{"formula": "Y2Te5", "sg": "No. 63", "xc": "DFT-HSE06", "computed band gap [eV]": 0.0}
{"formula": "CsCl-type LuZn", "xc": "DFT-r2SCAN", "computed band gap [eV]": 0.0}
{"formula": "Na2PtC2", "sg": "P-3m1", "xc": "DFT-HSE06", "computed band gap [eV]": 0.9}
{"formula": "Cs2NiVSe4", "sg": "No. 15", "xc": "DFT-HSE06", "computed band gap [eV]": 1.7}
{"formula": "LiAg3TiSe4", "sg": "No. 215", "xc": "r2SCAN+rVV10", "computed band gap [eV]": 1.4}
{"formula": "WMo3Fe8", "sg": "No. 156", "xc": "DFT-r2SCAN", "computed band gap [eV]": 0.0}
{"formula": "Mn3N2", "sg": "R-3c", "xc": "DFT-HSE06", "computed band gap [eV]": 0.1}
{"formula": "LiAgRuBr6", "sg": "No. 163", "xc": "DFT-HSE06", "computed band gap [eV]": 0.9}